Computed values

compound; symmetry; functional; HSE06+SOC band gap of the bands used [eV]
ZnAl₂GeN₄; I4̄2m; r²SCAN's bands fitted to HSE06's (with spin-orbit coupling); 4.22